Calculations on TbNiGeH2 [P63/mmc, hexagonal] with r²SCAN yield a volume of 11.6 Å^3/atom. Calculations on Sr2Te5Cl2 [Cmcm, orthorhombic] with rev-vdW-DF2 yield a volume of 30.7 Å^3/atom. Calculations on LiCaYPd2 [Pnma] with GGA-PBEsol yield a modulus of rigidity (G) of 22 GPa and an E-modulus of 60 GPa. Calculations on Ba2Al6SnTe12 [C2, monoclinic] with r²SCAN yield a volume of 35.1 Å^3/atom. With Boltzmann transport at a constant relaxation time (r²SCAN's bands fitted to HSE06's, with spin-orbit coupling), we obtain for ScTi2Co2Sb3 [Pmn21, orthorhombic] (temperature: 600, bands: hse06, doping: 21) a p-type Seebeck coefficient S (CRTA, p = 10²¹ cm⁻³, T = 600 K) of 66 uV/K, a conductivity mass for p-type doping of 10²¹ cm⁻³ at 600 K of 1.03 m₀, a N_v*K* at 600 K for a hole density of 10²¹ cm⁻³ of 1.1, a p-type power factor maximised over carrier concentration at 600 K for a 10 fs scattering time of 16.2 μW/(cm K²), a (S²σ)_max for hole doping along the highest-PF axis (CRTA, τ = 10 fs, T = 600 K) of 28.1 μW/(cm K²) and a best-to-worst-axis S²σ ratio at 600 K, at the hole concentration that maximizes the best-axis S²σ of 49.6. With r²SCAN, we obtain for the (114) surface plane of PtSc6N4 [I4/mmm, tetragonal] a workfunction of 2.67 eV. Calculations on La2O2Te5 [Cmcm, orthorhombic] with r²SCAN yield a variation of reflectance R with polarisation at 633 nm of 74 points. With r²SCAN, of the electrons alone, at long wavelengths, we obtain for Sm5TaMoO12 [C2, monoclinic] a double refraction of 0.191 and an optical refractive index of 2.113. With r²SCAN+rVV10, we obtain for SrHfSnS4 [Pnma, orthorhombic] a formation energy from the elements of -1.64 eV per atom. With r²SCAN+rVV10, we obtain for the (011) surface plane of Ag2GaNbO2(AsO4)2 [Pna21, orthorhombic] (remark: may be polar) a surface energy per unit area of 1.05 J m⁻². Calculations on Pt2SiS6 [C2/m, monoclinic] with Boltzmann equation in r²SCAN+rVV10 yield a wave-like tunneling fraction of the lattice thermal conductivity at 300 K from the Boltzmann transport equation with r2SCAN of 0.28 %, a ratio of maximum to minimum directional lattice thermal conductivity at 300 K from the Boltzmann transport equation with the r2SCAN functional of 30.76, a worst-direction phonon thermal conductivity k_ph at 300 K (Boltzmann transport, r2SCAN) of 2.07 W/(m K), a ⟨Γ/ω⟩ (phonon BTE, r2SCAN, 300 K) of 0.46 % and an average κ_lat (r2SCAN+vdW, 300 K) of 36.1 W/(m K). Calculations on the (111) surface plane of Cd2SbAs [Pca21, orthorhombic] with r²SCAN+rVV10 yield a surface energy per unit area of 0.59 J m⁻². Calculations on MgAl2SiAs4 [Pmc21, orthorhombic] with r²SCAN yield a largest principal value of the r2SCAN BTE lattice thermal conductivity tensor at 300 K of 24.57 W/(m K). With r²SCAN, we obtain for CuAlSi2P4 [I-4, tetragonal] a modulus of rigidity (G) of 62 GPa and an E-modulus of 156 GPa. With GGA-PBEsol, we obtain for the (100) surface of ScZr3Os4 [Im-3m] a surface energy per unit area of 2.93 J m⁻². With r²SCAN, we obtain for the (100) surface plane of V2S5 [Fdd2, orthorhombic] an ionization potential of 6.54 eV.